Relaxed structures from a DFT study of these cases:
- an N vacancy with added 2 H near the interface of Si3N4 on the polar faces of GaN
- an N vacancy near the interface of Si3N4 on the polar faces of GaN

They can include metastable forms and reference structures, such as a clean host or a free molecule. Learned potentials proposed many of the starting structures, and made any amorphous part.

A periodic cell (Ga75H23N145Si50, charge +1), relaxed in r2SCAN:
293
Lattice="11.4786 0 0 -0.4415 11.4701 0 -0.2932 -0.2245 23.9293" pbc="T T T"
H 7.235 10.294 0.025
N 10.162 1.235 0.445
N 0.038 6.631 0.546
N 9.188 4.406 0.688
N 1.687 0.438 0.837
N 6.996 1.965 0.807
N 3.844 2.716 0.838
N 0.766 3.568 0.835
N 6.137 4.983 0.768
N 2.172 8.86 0.826
N 10.537 9.638 0.782
N 4.309 11.091 0.782
N 3.063 5.778 0.87
N 8.306 7.357 0.931
N 5.269 8.08 0.9
N 7.417 10.401 1.013
Ga 8.742 2.502 1.248
Ga 10.136 7.841 1.343
Ga 9.229 10.976 1.312
Ga 6.533 0.272 1.449
Ga 3.376 0.903 1.444
Ga 0.403 1.682 1.354
Ga 5.694 3.173 1.405
Ga 10.954 4.875 1.416
Ga 4.758 6.263 1.414
Ga 1.788 7.033 1.357
Ga 0.843 10.186 1.37
Ga 2.585 4.086 1.458
Ga 7.85 5.561 1.461
Ga 3.921 9.339 1.491
Ga 7.002 8.614 1.566
N 0.349 1.744 3.334
N 8.793 2.51 3.274
N 10.96 4.834 3.339
N 1.69 7.093 3.344
N 10.103 7.851 3.314
N 0.815 10.129 3.348
N 9.21 10.942 3.298
N 6.536 0.191 3.407
N 3.472 0.949 3.397
N 5.651 3.26 3.37
N 2.562 4.004 3.404
N 7.872 5.554 3.386
N 4.813 6.319 3.392
N 3.91 9.363 3.416
N 7.001 8.61 3.474
Ga 1.679 0.456 3.971
Ga 10.085 1.24 3.987
Ga 7.01 1.994 3.95
Ga 3.893 2.736 4.014
Ga 0.794 3.512 3.99
Ga 9.204 4.272 3.984
Ga 6.099 5.028 4.016
Ga 3.017 5.808 3.969
Ga -0.051 6.602 4
Ga 8.35 7.336 4.018
Ga 2.115 8.865 4.006
Ga 10.53 9.66 3.954
Ga 7.453 10.42 4.018
Ga 4.341 11.161 4.045
Ga 5.229 8.083 4.065
N 1.679 0.47 5.948
N 6.998 1.975 5.928
N 9.196 4.285 5.945
N 3.001 5.806 5.941
N 10.529 9.67 5.916
N 10.078 1.228 5.958
N 3.884 2.746 5.966
N 0.787 3.52 5.951
N 6.105 5.027 5.964
N -0.069 6.585 5.953
N 8.352 7.346 5.978
N 5.225 8.091 6.015
N 2.114 8.88 5.96
N 7.448 10.389 5.989
N 4.336 11.164 5.992
Ga 10.123 7.899 6.536
Ga 6.553 0.197 6.596
Ga 3.437 0.97 6.606
Ga 0.368 1.739 6.612
Ga 8.746 2.497 6.578
Ga 5.658 3.226 6.567
Ga 2.557 4.023 6.585
Ga 10.961 4.798 6.587
Ga 7.866 5.565 6.573
Ga 4.762 6.283 6.579
Ga 1.702 7.092 6.585
Ga 7.01 8.595 6.613
Ga 3.875 9.381 6.582
Ga 0.806 10.171 6.604
Ga 9.212 10.915 6.609
N 8.728 2.504 8.536
N 5.622 3.171 8.521
N 2.542 4.015 8.549
N 7.793 5.526 8.512
N 4.739 6.26 8.534
N 1.687 7.104 8.537
N 10.243 8.017 8.51
N 3.838 9.379 8.525
N 6.541 0.163 8.564
N 3.437 0.964 8.563
N 0.37 1.743 8.589
N 10.95 4.817 8.551
N 6.953 8.575 8.599
N 0.824 10.193 8.579
N 9.203 10.915 8.577
H 9.262 7.851 8.706
Ga 9.164 4.306 9.126
Ga 6.017 4.918 9.142
Ga 5.104 8.082 9.077
Ga 10.065 1.251 9.18
Ga 6.974 1.951 9.188
Ga 3.851 2.736 9.211
Ga 0.796 3.528 9.238
Ga 2.957 5.791 9.19
Ga -0.068 6.607 9.159
Ga 2.094 8.881 9.221
Ga 7.441 10.38 9.201
Ga 4.303 11.146 9.173
Ga 1.707 0.478 9.28
Ga 10.588 9.79 9.329
Ga 7.636 7.081 9.637
N 9.139 4.389 11.05
N 4.985 7.968 11.015
N 10.058 1.319 11.115
N 6.009 4.892 11.104
N 2.911 5.791 11.136
N -0.135 6.71 11.072
N 4.273 11.089 11.114
N 6.974 1.931 11.158
N 3.845 2.754 11.165
N 0.777 3.573 11.234
N 2.098 8.86 11.178
N 7.478 10.41 11.156
N 1.733 0.494 11.26
H 5.885 8.239 11.386
N 10.657 9.908 11.352
Ga 6.479 0.109 11.729
Ga 8.739 2.591 11.691
Ga 10.913 4.924 11.652
Ga 7.714 5.565 11.702
Ga 4.685 6.171 11.717
Ga 0.344 1.757 11.848
Ga 5.611 3.14 11.795
Ga 1.633 7.081 11.822
Ga 10.164 8.082 11.835
Ga 7.848 8.626 11.788
Ga 3.85 9.323 11.782
Ga 3.49 0.98 11.872
Ga 2.554 4.048 11.934
Ga 9.175 11.106 11.888
Ga 0.977 10.192 12.042
H 3.778 1.109 13.446
H 0.194 1.53 13.38
N 8.955 2.967 13.537
N 7.057 8.26 13.516
N 6.123 -0.013 13.558
N 10.832 5.212 13.585
N 8.146 5.81 13.551
N 5.04 6.096 13.585
N 1.452 7.13 13.748
N 10.098 7.852 13.728
N 4.101 8.697 13.722
N 2.965 4.278 13.797
N 9.057 0.015 13.925
N 5.585 3.117 13.864
H 0.019 4.528 13.983
N 1.618 9.835 13.962
H 6.564 3.36 14.063
Si 9.191 4.586 14.053
Si 5.544 7.615 14.145
H 4.321 9.625 14.118
Si 8.477 7.426 14.161
Si -0.148 6.827 14.313
Si 4.573 4.643 14.357
H 0.469 2.657 14.46
Si 2.425 8.347 14.484
H 9.359 10.99 14.477
Si 5.614 1.32 14.587
Si 6.991 11.184 14.621
Si 8.855 1.733 14.71
N 0.57 3.406 15.15
N 7.279 1.38 15.273
Si 2.196 3.903 15.275
Si 0.922 10.603 15.258
N 1.541 0.811 15.502
N 9.223 4.352 15.723
N 10.695 10.646 15.675
N 3.393 2.735 15.844
N 4.679 0.452 15.905
N 10.116 1.847 15.902
N 5.729 7.661 15.859
N 8.495 7.835 15.865
N 6.634 10.17 15.921
N -0.345 6.766 16.045
N 4.738 4.828 16.081
Si 10.629 3.471 16.169
N 2.838 8.039 16.16
Si -0.085 0.808 16.284
Si 3.041 1.175 16.281
H 9.057 5.131 16.348
N 1.979 5.248 16.406
Si 7.07 8.582 16.444
Si 9.841 7.573 16.911
Si 4.413 7.921 16.88
N 1.317 10.022 16.893
Si 5.303 10.858 16.92
Si 4.565 3.335 16.981
H 6.455 2.059 17.07
Si 3.479 5.39 17.203
Si 0.531 5.733 17.181
Si -0.339 10.196 17.299
N 4.283 9.567 17.518
N 11.086 4.199 17.617
Si 2.543 9.161 17.603
N 5.722 2.355 17.719
H 6.837 6.039 17.836
N 2.612 1.351 17.926
N 10.331 8.91 17.94
N -0.126 0.315 18.001
N 9.421 6.427 18.097
N 4.107 6.696 18.089
N 6.877 0.114 18.171
N 3.525 3.997 18.196
N 7.104 8.759 18.152
H 2.073 0.609 18.345
N 0.629 6.736 18.606
H 8.748 2.13 18.672
Si 7.948 5.984 18.8
Si 2.696 2.728 18.937
Si 7.394 10.354 18.883
N 9.658 2.196 19.122
Si 10.076 3.875 19.06
Si 5.933 1.269 19.155
N 8.373 4.418 19.34
N 2.134 8.845 19.334
Si 10.381 0.678 19.421
Si 10.588 6.502 19.387
N 9.002 10.663 19.501
Si 10.133 9.289 19.646
Si 6.522 8.119 19.723
Si 4.304 6.273 19.824
N 4.997 -0.074 19.95
N 1.322 3.024 19.964
Si 1.631 7.264 19.952
N 3.839 2.292 20.116
N 10.947 4.965 20.082
N 5.45 4.896 20.168
N 7.518 6.856 20.25
N 2.594 5.857 20.272
N 9.919 7.766 20.324
N 4.914 7.919 20.273
N 6.661 9.748 20.319
N 6.422 2.466 20.373
Si 7.133 4.032 20.441
N 2.162 0.317 20.505
Si 1.146 4.648 20.617
N -0.005 9.884 20.595
Si 1.74 10.061 20.581
Si 3.796 0.734 20.796
Si 4.916 3.362 20.758
Si 4.799 9.73 20.806
N 11.006 0.932 21.136
Si 1.148 1.593 21.054
H -0.365 10.695 21.114
Si 8.711 7.369 21.476
H 0.187 8.23 21.527
N 0.726 7.365 21.569
N 3.156 9.873 21.676
Si 7.278 10.091 21.92
N 8.378 0.282 22.142
N 7.375 4.3 22.179
N 0.793 4.828 22.326
N 8.222 8.743 22.327
N 4.53 3.635 22.414
N 9.562 6.023 22.365
N 5.547 10.143 22.407
H 7.574 0.825 22.48
N 4.093 0.936 22.474
Si 9.815 1.258 22.497
N 1.688 2.298 22.538
N 10.132 3.033 22.521
H 5.506 6.122 22.567
Si -0.148 6.235 22.651
Si 8.98 4.394 22.839
Si 5.797 4.724 22.944
Si 3.44 2.404 23.044
Si 0.392 3.35 23.041
Si 4.066 10.824 22.959
H 1.943 8.632 23.734
H 10.162 9.395 23.691
H 7.955 7.289 23.849
H 5.018 7.91 23.809

A periodic cell (Ga75H23N145Si50, charge +3), relaxed in HSE06:
293
Lattice="11.4786 0 0 -0.4415 11.4701 0 -0.2932 -0.2245 23.9293" pbc="T T T"
H 7.254 10.283 0.039
N 10.162 1.227 0.452
N 0.031 6.628 0.548
N 9.185 4.402 0.694
N 6.996 1.962 0.833
N 3.841 2.711 0.847
N 0.763 3.564 0.843
N 6.131 4.978 0.772
N 10.541 9.632 0.804
N 4.305 11.086 0.788
N 1.689 0.429 0.875
N 3.058 5.774 0.904
N 8.309 7.353 0.947
N 5.27 8.076 0.918
N 2.17 8.855 0.851
N 7.421 10.396 1.027
Ga 8.742 2.496 1.253
Ga 9.234 10.968 1.324
Ga 0.405 1.678 1.362
Ga 5.691 3.17 1.414
Ga 10.953 4.872 1.42
Ga 4.756 6.26 1.424
Ga 1.782 7.028 1.372
Ga 10.137 7.837 1.359
Ga 0.844 10.179 1.4
Ga 6.532 0.265 1.453
Ga 3.379 0.899 1.461
Ga 2.583 4.078 1.471
Ga 7.847 5.557 1.464
Ga 3.92 9.335 1.503
Ga 7.003 8.609 1.578
N 0.359 1.74 3.347
N 8.803 2.502 3.282
N 10.972 4.831 3.349
N 10.11 7.843 3.332
N 9.224 10.934 3.314
N 6.538 0.19 3.416
N 3.482 0.945 3.417
N 5.658 3.259 3.383
N 2.574 3.996 3.42
N 7.88 5.546 3.396
N 4.822 6.314 3.406
N 1.694 7.088 3.369
N 3.915 9.36 3.43
N 0.818 10.119 3.381
N 7.009 8.608 3.49
Ga 7.018 1.992 3.946
Ga 1.687 0.45 3.977
Ga 10.098 1.234 3.988
Ga 3.905 2.73 4.026
Ga 0.808 3.505 3.993
Ga 9.218 4.263 3.977
Ga 6.106 5.024 4.02
Ga 3.028 5.802 3.972
Ga -0.047 6.598 4.017
Ga 8.358 7.33 4.018
Ga 2.126 8.859 4.023
Ga 10.535 9.644 3.976
Ga 7.462 10.426 4.006
Ga 5.232 8.08 4.061
Ga 4.349 11.155 4.056
N 7.015 1.982 5.937
N 9.224 4.271 5.949
N 1.695 0.454 5.968
N 10.102 1.22 5.965
N 3.909 2.739 5.989
N 0.818 3.507 5.962
N 6.124 5.027 5.982
N 3.028 5.801 5.957
N -0.06 6.58 5.985
N 8.351 7.339 5.989
N 5.234 8.092 6.015
N 2.136 8.871 5.986
N 10.535 9.642 5.957
N 7.462 10.409 5.978
N 4.349 11.156 6.013
Ga 7.892 5.541 6.541
Ga 6.564 0.207 6.585
Ga 3.451 0.963 6.611
Ga 0.39 1.728 6.61
Ga 8.769 2.483 6.57
Ga 5.679 3.232 6.579
Ga 2.585 4.019 6.587
Ga 10.993 4.78 6.577
Ga 4.786 6.292 6.587
Ga 1.723 7.081 6.584
Ga 10.116 7.876 6.585
Ga 7.008 8.626 6.556
Ga 3.898 9.371 6.604
Ga 0.819 10.152 6.607
Ga 9.224 10.913 6.598
N 8.767 2.492 8.541
N 11.009 4.784 8.549
N 7.894 5.56 8.53
N 1.724 7.084 8.548
N 6.559 0.185 8.566
N 3.456 0.963 8.585
N 0.401 1.724 8.601
N 5.678 3.228 8.551
N 2.591 4.017 8.566
N 4.797 6.281 8.56
N 10.109 7.9 8.602
N 7.01 8.619 8.557
N 3.901 9.352 8.563
N 0.823 10.145 8.602
N 9.223 10.91 8.579
Ga 8.337 7.345 9.013
Ga 9.233 4.279 9.097
Ga 6.128 5.001 9.127
Ga -0.036 6.582 9.118
Ga 5.23 8.075 9.113
Ga 10.101 1.231 9.178
Ga 7.003 1.968 9.171
Ga 3.905 2.745 9.203
Ga 0.853 3.503 9.224
Ga 3.018 5.793 9.184
Ga 2.138 8.858 9.204
Ga 7.458 10.409 9.171
Ga 4.329 11.142 9.16
Ga 1.719 0.443 9.271
Ga 10.556 9.701 9.265
N 9.223 4.357 11.037
N 10.075 1.253 11.13
N 6.186 4.993 11.105
N -0.074 6.632 11.063
N 5.281 8.029 11.076
N 4.293 11.083 11.11
N 7.009 1.943 11.154
N 3.913 2.764 11.178
N 0.851 3.528 11.242
N 3.02 5.811 11.165
N 2.153 8.826 11.179
N 7.456 10.362 11.158
N 1.73 0.424 11.271
N 10.542 9.734 11.347
Ga 10.989 4.846 11.633
Ga 7.931 5.648 11.615
Ga 4.817 6.236 11.637
Ga 10.092 7.896 11.634
Ga 6.483 0.141 11.72
Ga 8.777 2.562 11.681
Ga 7.01 8.583 11.68
Ga 3.939 9.28 11.711
Ga 0.366 1.711 11.85
Ga 5.688 3.195 11.759
Ga 1.683 7.061 11.812
Ga 3.508 0.961 11.851
Ga 2.622 4.048 11.924
Ga 9.129 11.031 11.868
Ga 0.962 10.114 12.008
H 3.81 1.118 13.447
H 0.203 1.521 13.39
N 6.106 -0.041 13.549
N 8.923 2.963 13.531
N 10.777 5.214 13.569
H 6.256 5.756 13.578
N 8.11 5.804 13.568
N 5.239 5.999 13.613
N 9.996 7.835 13.638
N 6.972 8.243 13.563
N 1.398 7.118 13.742
N 4.036 8.613 13.728
N 2.95 4.351 13.81
N 9.025 0.002 13.93
N 5.577 3.104 13.865
H -0.049 4.528 14.014
H 10.205 8.782 13.969
N 1.55 9.791 13.964
H 6.548 3.32 14.11
Si 9.155 4.562 14.064
H 4.25 9.553 14.104
Si 8.338 7.4 14.196
Si 5.475 7.661 14.228
Si -0.156 6.748 14.313
Si 4.536 4.523 14.419
H 0.45 2.664 14.451
Si 2.362 8.33 14.514
H 9.332 11.018 14.501
Si 5.569 1.288 14.569
Si 6.961 11.187 14.633
Si 8.825 1.726 14.704
N 0.534 3.436 15.116
N 7.244 1.377 15.258
Si 2.157 3.931 15.283
Si 0.912 10.605 15.264
N 1.512 0.812 15.496
N 9.195 4.34 15.724
N 10.678 10.623 15.655
N 3.365 2.756 15.819
N 4.641 0.456 15.894
N 10.103 1.841 15.876
N 5.694 7.654 15.909
N 8.468 7.87 15.851
N 6.587 10.171 15.924
N -0.401 6.775 16.017
N 4.713 4.825 16.106
Si 10.604 3.461 16.168
N 2.804 8.032 16.173
Si -0.114 0.793 16.277
Si 3.011 1.192 16.273
H 9.026 5.102 16.368
N 1.941 5.263 16.409
Si 7.032 8.605 16.475
Si 9.802 7.574 16.931
Si 4.371 7.925 16.927
N 1.289 10.022 16.889
Si 5.266 10.871 16.937
Si 4.522 3.329 17.008
H 6.41 2.049 17.08
Si 3.436 5.39 17.228
Si 0.486 5.733 17.189
Si -0.365 10.19 17.301
N 4.239 9.574 17.517
N 11.057 4.206 17.605
Si 2.505 9.166 17.622
N 5.668 2.334 17.72
H 6.811 6.042 17.846
N 2.572 1.371 17.908
N 10.293 8.91 17.932
N -0.159 0.307 17.982
N 9.393 6.415 18.092
N 4.068 6.692 18.107
N 6.828 0.115 18.176
N 3.479 3.994 18.201
N 7.082 8.764 18.166
H 2.057 0.614 18.332
N 0.592 6.75 18.588
H 8.69 2.144 18.794
Si 7.92 5.98 18.815
Si 7.358 10.365 18.896
Si 2.672 2.717 18.957
N 9.654 2.201 19.103
Si 10.055 3.879 19.064
Si 5.872 1.272 19.173
N 8.356 4.417 19.349
N 2.103 8.842 19.334
Si 10.362 0.68 19.426
Si 10.562 6.504 19.394
N 8.974 10.67 19.489
Si 10.098 9.294 19.648
Si 6.5 8.118 19.745
Si 4.279 6.268 19.846
Si 1.598 7.261 19.95
N 4.97 -0.091 19.956
N 1.313 3.024 19.981
N 3.854 2.261 20.089
N 10.938 4.966 20.072
N 5.423 4.891 20.175
N 2.561 5.856 20.264
N 7.494 6.849 20.257
N 9.882 7.769 20.315
N 4.89 7.919 20.274
N 6.638 9.748 20.327
N 6.407 2.47 20.368
N 2.136 0.318 20.494
Si 7.112 4.036 20.455
Si 1.13 4.65 20.628
N -0.032 9.888 20.577
Si 1.714 10.062 20.583
Si 3.771 0.711 20.809
Si 4.901 3.35 20.766
Si 4.776 9.732 20.816
N 10.988 0.927 21.136
Si 1.128 1.591 21.066
H -0.39 10.699 21.097
N 0.686 7.354 21.542
Si 8.689 7.364 21.485
H 0.141 8.213 21.497
N 3.132 9.885 21.672
Si 7.257 10.088 21.931
N 8.367 0.273 22.155
N 7.361 4.298 22.184
N 0.772 4.824 22.329
N 8.194 8.735 22.328
N 4.511 3.622 22.416
N 9.546 6.018 22.364
N 5.524 10.139 22.408
H 7.562 0.823 22.471
N 4.069 0.93 22.479
Si 9.803 1.249 22.515
N 1.673 2.293 22.546
N 10.12 3.024 22.529
H 5.477 6.107 22.568
Si -0.17 6.227 22.654
Si 8.969 4.388 22.848
Si 5.781 4.713 22.95
Si 4.049 10.822 22.969
Si 3.424 2.396 23.057
Si 0.376 3.345 23.051
H 10.182 9.392 23.715
H 5.021 7.906 23.83
H 1.934 8.634 23.76
H 7.961 7.288 23.867

A periodic cell (Ga75H23N145Si50, charge +2, net moment 1 μB), relaxed in HSE06:
293
Lattice="11.4786 0 0 -0.4415 11.4701 0 -0.2932 -0.2245 23.9293" pbc="T T T"
H 7.256 10.279 0.035
N 10.16 1.221 0.45
N 0.028 6.623 0.547
N 9.183 4.397 0.691
N 6.992 1.955 0.825
N 3.836 2.706 0.844
N 0.76 3.559 0.84
N 6.127 4.973 0.77
N 10.538 9.627 0.804
N 4.301 11.08 0.785
N 1.684 0.422 0.872
N 3.052 5.77 0.898
N 8.305 7.348 0.941
N 5.264 8.071 0.913
N 2.164 8.85 0.854
N 7.419 10.39 1.023
Ga 8.738 2.489 1.254
Ga 9.232 10.961 1.33
Ga 0.402 1.673 1.364
Ga 5.688 3.163 1.412
Ga 10.951 4.868 1.421
Ga 4.75 6.255 1.425
Ga 1.777 7.023 1.379
Ga 10.133 7.832 1.361
Ga 0.838 10.173 1.408
Ga 6.53 0.258 1.454
Ga 3.374 0.893 1.461
Ga 2.58 4.075 1.473
Ga 7.843 5.552 1.463
Ga 3.915 9.329 1.506
Ga 6.998 8.604 1.575
N 0.355 1.734 3.346
N 8.799 2.492 3.275
N 10.968 4.827 3.347
N 10.103 7.836 3.328
N 9.221 10.924 3.316
N 6.534 0.18 3.413
N 3.475 0.936 3.415
N 5.651 3.249 3.376
N 2.568 3.992 3.419
N 7.873 5.537 3.389
N 4.812 6.309 3.401
N 1.685 7.082 3.372
N 3.909 9.353 3.429
N 0.811 10.112 3.386
N 7.003 8.6 3.482
Ga 7.013 1.984 3.948
Ga 1.681 0.442 3.986
Ga 10.093 1.226 3.992
Ga 3.898 2.723 4.027
Ga 0.801 3.501 3.999
Ga 9.214 4.254 3.976
Ga 6.097 5.017 4.017
Ga 3.02 5.798 3.983
Ga -0.057 6.595 4.029
Ga 8.351 7.322 4.02
Ga 2.121 8.852 4.032
Ga 10.528 9.632 3.991
Ga 7.457 10.414 4.015
Ga 5.229 8.074 4.068
Ga 4.344 11.147 4.06
N 7.008 1.971 5.93
N 9.222 4.258 5.935
N 1.686 0.445 5.97
N 10.098 1.21 5.963
N 3.897 2.73 5.985
N 0.81 3.503 5.963
N 6.106 5.016 5.967
N 3.016 5.799 5.961
N -0.076 6.581 5.992
N 8.34 7.325 5.972
N 5.232 8.084 6.014
N 2.132 8.864 5.991
N 10.526 9.624 5.967
N 7.458 10.394 5.979
N 4.343 11.146 6.011
Ga 7.88 5.527 6.532
Ga 6.562 0.194 6.589
Ga 3.445 0.953 6.615
Ga 0.383 1.723 6.617
Ga 8.763 2.475 6.569
Ga 5.671 3.221 6.576
Ga 2.578 4.015 6.594
Ga 10.983 4.78 6.586
Ga 4.779 6.287 6.594
Ga 1.707 7.077 6.6
Ga 10.082 7.862 6.627
Ga 7.012 8.604 6.582
Ga 3.897 9.36 6.614
Ga 0.809 10.141 6.621
Ga 9.22 10.902 6.609
N 8.761 2.476 8.532
N 5.663 3.205 8.539
N 7.869 5.508 8.476
N 6.557 0.172 8.56
N 3.45 0.954 8.582
N 0.399 1.727 8.603
N 2.584 4.018 8.568
N 11 4.791 8.553
N 4.786 6.278 8.559
N 1.702 7.085 8.56
N 10.052 7.885 8.63
N 7.015 8.598 8.561
N 3.901 9.343 8.569
N 0.815 10.139 8.609
N 9.225 10.906 8.58
Ga 9.22 4.268 9.087
Ga 6.112 4.979 9.12
Ga -0.068 6.601 9.149
Ga 5.243 8.07 9.133
Ga 10.098 1.227 9.182
Ga 6.997 1.956 9.17
Ga 3.894 2.738 9.205
Ga 0.842 3.512 9.231
Ga 3.007 5.798 9.192
Ga 8.279 7.269 9.159
Ga 2.137 8.857 9.217
Ga 7.459 10.391 9.174
Ga 4.329 11.135 9.163
Ga 1.714 0.441 9.279
Ga 10.546 9.686 9.286
N 9.214 4.36 11.023
N 10.077 1.279 11.127
N 6.134 4.947 11.091
N -0.112 6.692 11.09
N 5.33 8.037 11.091
N 7.467 10.383 11.15
N 4.299 11.086 11.111
N 7.003 1.94 11.15
N 3.897 2.764 11.178
N 0.841 3.561 11.243
N 3.013 5.832 11.169
N 2.175 8.841 11.188
N 1.749 0.458 11.277
N 10.611 9.82 11.362
Ga 7.891 5.696 11.494
Ga 10.967 4.89 11.621
Ga 4.827 6.245 11.624
Ga 6.498 0.131 11.714
Ga 8.769 2.58 11.671
Ga 10.036 8.012 11.685
Ga 7.147 8.547 11.662
Ga 3.975 9.272 11.71
Ga 3.523 0.969 11.844
Ga 0.365 1.736 11.845
Ga 5.675 3.187 11.751
Ga 1.663 7.083 11.814
Ga 2.617 4.068 11.919
Ga 9.145 11.048 11.854
Ga 0.987 10.145 12.007
H 0.207 1.543 13.387
N 6.106 -0.052 13.545
H 3.872 1.139 13.455
N 8.913 2.979 13.525
N 8.134 5.842 13.502
N 10.785 5.232 13.566
H 6.28 5.764 13.551
N 5.262 6.005 13.607
N 6.989 8.269 13.573
N 10.049 7.873 13.707
N 4.052 8.615 13.734
N 2.961 4.356 13.811
N 1.42 7.122 13.754
N 9.022 0.021 13.928
N 5.577 3.107 13.861
H -0.043 4.543 13.997
Si 9.149 4.591 14.027
N 1.576 9.805 13.974
H 6.552 3.314 14.095
H 10.248 8.806 14.078
H 4.271 9.558 14.099
Si 8.366 7.421 14.174
Si 5.499 7.669 14.217
Si -0.14 6.762 14.32
H 0.451 2.678 14.44
Si 4.551 4.535 14.407
Si 5.549 1.283 14.544
Si 2.381 8.338 14.512
H 9.329 11.034 14.489
Si 6.961 11.191 14.627
Si 8.813 1.739 14.693
N 0.54 3.441 15.115
N 7.231 1.381 15.249
Si 2.164 3.934 15.278
Si 0.919 10.61 15.266
N 1.509 0.818 15.498
N 9.194 4.365 15.695
N 10.682 10.626 15.654
N 3.365 2.754 15.821
N 4.637 0.451 15.893
N 10.095 1.852 15.87
N 5.698 7.656 15.907
N 8.472 7.86 15.853
N 6.594 10.175 15.926
N -0.385 6.77 16.031
Si 10.597 3.477 16.147
N 4.718 4.823 16.103
N 2.81 8.036 16.18
Si -0.12 0.801 16.268
Si 3.011 1.19 16.274
H 9.028 5.125 16.34
N 1.948 5.259 16.416
Si 7.039 8.602 16.466
Si 9.808 7.57 16.927
Si 4.378 7.927 16.924
N 1.294 10.032 16.897
Si 5.269 10.871 16.929
Si 4.526 3.326 17
H 6.401 2.035 17.065
Si 3.446 5.388 17.224
Si 0.491 5.729 17.191
Si -0.363 10.195 17.298
N 4.247 9.575 17.523
N 11.048 4.205 17.597
Si 2.511 9.167 17.618
N 5.671 2.33 17.715
H 6.812 6.045 17.843
N 2.575 1.37 17.911
N 10.301 8.91 17.931
N -0.165 0.312 17.977
N 9.395 6.418 18.095
N 4.077 6.691 18.106
N 6.835 0.116 18.175
N 3.489 3.993 18.202
N 7.085 8.763 18.163
H 2.051 0.617 18.331
N 0.596 6.742 18.596
H 8.703 2.138 18.742
Si 7.922 5.981 18.81
Si 7.361 10.362 18.891
Si 2.675 2.719 18.953
N 9.647 2.2 19.107
Si 10.051 3.877 19.055
Si 5.881 1.27 19.167
N 8.352 4.417 19.343
N 2.107 8.839 19.334
Si 10.361 0.68 19.422
Si 10.563 6.501 19.394
N 8.977 10.667 19.489
Si 10.102 9.291 19.644
Si 6.502 8.118 19.738
Si 4.281 6.268 19.843
N 4.973 -0.087 19.954
N 1.31 3.024 19.975
Si 1.601 7.259 19.95
N 3.844 2.266 20.098
N 10.934 4.96 20.07
N 5.424 4.89 20.177
N 2.564 5.854 20.266
N 7.496 6.849 20.254
N 9.886 7.768 20.317
N 4.893 7.918 20.274
N 6.639 9.748 20.323
N 6.404 2.47 20.365
Si 7.111 4.036 20.45
N 2.137 0.316 20.493
Si 1.127 4.647 20.624
N -0.029 9.886 20.576
Si 1.716 10.06 20.579
Si 3.772 0.713 20.807
Si 4.899 3.35 20.765
Si 4.778 9.732 20.812
N 10.988 0.927 21.132
Si 1.129 1.591 21.06
H -0.387 10.698 21.095
N 0.688 7.351 21.546
Si 8.689 7.363 21.482
H 0.143 8.211 21.499
N 3.134 9.883 21.668
Si 7.258 10.086 21.927
N 8.367 0.271 22.153
N 7.36 4.294 22.181
N 0.77 4.82 22.326
N 8.194 8.733 22.325
N 4.512 3.619 22.416
N 9.545 6.016 22.361
N 5.525 10.139 22.405
H 7.565 0.817 22.482
N 4.069 0.927 22.478
Si 9.804 1.246 22.514
N 1.672 2.291 22.542
N 10.12 3.021 22.528
H 5.48 6.104 22.567
Si -0.17 6.225 22.655
Si 8.968 4.384 22.846
Si 5.78 4.709 22.95
Si 0.376 3.341 23.049
Si 4.049 10.819 22.967
Si 3.422 2.393 23.055
H 10.18 9.389 23.715
H 5.012 7.9 23.825
H 1.925 8.628 23.763
H 7.959 7.282 23.862
